Calculated properties

Task: estimate the r2SCAN+D3(BJ)-ATM result for a neutral silver vacancy defect (site 1 of 3) in MgY4Ag5 (space group P4/mmm, no. 123) (40-atom simulation cell, with respect to the elemental phases).
Answer: ΔE_f 1.50 eV

Task: estimate the HSE06 result for the (010) surface plane of In3AsS3 (space group Cm, no. 8) (6.1 Å thin film).
Answer: theoretical E_gap 1.91 eV

Task: estimate the LDA result for A15 Mo3Ge (space group Pm-3n).
Answer: density of states within about 0.4 eV of the Fermi energy 0.503 states/eV per atom

Q: What does PBEsol give for a substitutional indium impurity at the aluminum site in CuAlI4 (space group I-4, no. 82) (sublattice concentration 1/5)?
A: The substitutional energy is 0.68 eV.

Q: What does HSE06 give for the (110) surface plane of Co3GaAl2 (space group P4/mmm, no. 123) (8.0 Å thin film)?
A: The workfunction is 4.75 eV.

Task: estimate the PBEsol result for the (010) surface plane of Mg5Rh6Bi (space group Cmmm, no. 65) (19.8 Å thin film).
Answer: surface energy 1.81 J/m²

Task: estimate the PBEsol result for the (110) surface plane of BaZn2 (space group Imma, no. 74) (10.5 Å thin film).
Answer: density of states within about 0.2 eV of the Fermi energy 0.665 states/eV per atom

Task: estimate the HSEsol result for the (100) surface plane of Pt2Cu5Ge (space group Pbam, no. 55) (10.5 Å thin film).
Answer: density of states within about 0.2 eV of the Fermi energy 0.229 states/eV per atom

Q: What does r2SCAN give for a neutral gallium vacancy defect (site 1 of 3) in In4Ga3Sb7 (space group Cm, no. 8) (cell size N_atoms = 42)?
A: The net magnetic moment of the simulation cell (spin only) is 1.018 Bohr magnetons and the maximum site-projected spin moment is 0.167 Bohr magnetons.

Q: What does SCAN+rVV10 give for a neutral gold vacancy defect (next to 1 Au, 1 In and 6 Sn) in PdAu3In3Sn3 (space group P3m1, no. 156) (30-atom simulation cell, with respect to the elemental phases) (remark: doubtful: it includes the strain energy of another functional's geometry)?
A: The ΔE_f is 1.41 eV.

Q: What does PBEsol give for the (11-20) surface plane of TbTlSe2 (space group R-3m, no. 166) (6.2 Å thin film)?
A: The VBM depth below vacuum is 4.07 eV.

Q: What does WC give for the (110) surface of RbHgBr3 (space group C2/m) (8.3 Å film)?
A: The EA is 4.07 eV.

Task: estimate the LDA result for the (110) surface plane of B19 MoPt (4.6 Å thin film).
Answer: density of states within about 0.2 eV of the Fermi energy 1.055 states/eV per atom

Task: estimate the MACE-MPA-0 (machine-learned potential) result for Mn2SbVO6 (space group P21/c, no. 14) (remark: not the ground state).
Answer: Voigt–Reuss–Hill shear modulus 70.59 GPa, Young's modulus (Voigt–Reuss–Hill average) 186.1 GPa, VRH Poisson's ratio 0.318, aggregate compressional wave velocity V_P 6.947 km s⁻¹, transverse sound velocity v_t of the polycrystalline aggregate 3.589 km s⁻¹ and θ_D from the mean sound velocity 530.4 K

Q: What does r2SCAN give for the (010) surface of Ti3VO8 (space group Immm) (9.7 Å film)?
A: The magnetic moment is 0.08 μ_B/atom.

Task: estimate the r2SCAN result for Sc10As3Se3 (space group P-62m, no. 189).
Answer: density of states within about 0.4 eV of the Fermi energy 0.671 states/eV per atom

Q: What does PBEsol give for the (110) surface plane of Ti5Te4 (space group I4/m, no. 87) (14.3 Å thin film)?
A: The density of states within about 0.2 eV of the Fermi energy is 0.720 states/eV per atom.

Task: estimate the WC result for a substitutional bismuth impurity at the germanium site (site 4 of 5) in SnGe5 (space group P63mc, no. 186) (sublattice concentration 1/40) (remark: doubtful: it includes the strain energy of another functional's geometry).
Answer: substitutional energy 0.76 eV

Q: What does PBEsol+U give for LiAgPbMnCl6 (space group R3)?
A: The magnetic moment is 0.50 μ_B/atom.

Q: What does PBEsol give for Pb3S2Se (space group P21/m, no. 11) (remark: doubtful: it relaxed to a cell whose proportions differ from the given one's by over 8%; without LO-TO splitting)?
A: The highest-frequency Γ mode without LO–TO splitting is 194 1/cm.

Q: What does PBEsol give for Ti4MoIr3 (space group I4/mmm, no. 139)?
A: The density of states within about 0.2 eV of the Fermi energy is 0.535 states/eV per atom, the Voigt–Reuss–Hill shear modulus is 83.59 GPa, the Young's modulus (Voigt–Reuss–Hill average) is 224.4 GPa, the C11 is 370.3 GPa, the C12 is 163.2 GPa and the C13 is 166.3 GPa.

Task: estimate the OFR2 result for Hf substituting for Mo (next to 2 Mo and 6 V) in V3Mo4 (space group R-3) (1 in 16).
Answer: density of states within about 0.4 eV of the Fermi energy 0.847 states/eV per atom

Q: What does r2SCAN+rVV10 give for the (100) surface plane of Al3AsSb2 (space group I-4m2, no. 119) (8.5 Å thin film)?
A: The VBM depth below vacuum is 5.14 eV.

Q: What does r2SCAN+rVV10 give for a neutral copper-on-cobalt antisite in TaCo2Cu (space group P4/mmm, no. 123) (32-atom simulation cell, with respect to the elemental phases) (remark: doubtful: it includes the strain energy of another functional's geometry)?
A: The ΔE_f is 1.08 eV.

Task: estimate the PBEsol result for Sn5Si6Ge (space group P1).
Answer: D_calc 5.122 g/cc, mean nearest-neighbour distance 2.508 angstrom, a 6.101 angstrom, lattice constant b 6.126 angstrom, unit-cell parameter c 7.242 angstrom and mean interatomic distance between germanium and its 4 nearest neighbouring atoms 2.611 angstrom

Q: What does r2SCAN give for a neutral nitrogen interstitial defect in Ti6CSb2 (space group P-62m, no. 189) (27-atom simulation cell, with respect to the elemental phases)?
A: The ΔE_f is -1.82 eV.

Task: estimate the HSE06 result for the (101) surface plane of Co2CuAl3 (space group P4/mmm, no. 123) (8.1 Å thin film).
Answer: theoretical E_gap 0.00 eV

Task: estimate the HSE06 result for the (110) surface plane of NbRh2Al (space group P4/mmm, no. 123) (8.1 Å thin film).
Answer: theoretical E_gap 0.00 eV

Task: estimate the HISS result for a (100) thin film of Fr2SnI4 (approximately 9 Å thick, indexed in the ordered unit cell, with Cl on the outermost I sites).
Answer: theoretical E_gap 2.04 eV

Q: What does Stillinger-Weber (force field) give for Hg2ZnCd3S2Se4 (space group P1, no. 1)?
A: The transverse sound velocity v_t of the polycrystalline aggregate is 2.139 km s⁻¹ and the θ_D from the mean sound velocity is 239.8 K.

Q: What does PBEsol give for Eu2CoRu3Si4 (space group C222)?
A: The formation enthalpy is -0.79 eV/atom.

Q: What does r2SCAN give for a substitutional ruthenium impurity at the zinc site in cubic ZnTe (sublattice concentration 1/16)?
A: The net magnetic moment of the simulation cell (spin only) is 2 Bohr magnetons and the maximum site-projected spin moment is 1.466 Bohr magnetons.